Simulation summary

* Fe₂GaSi in #123: DFT (r2SCAN) heat of formation -0.1 eV atom⁻¹
* AlB2-type ThNi₂ (10-11) surface, spin-restricted: DFT (r2SCAN) specific surface energy 1.3 J/m²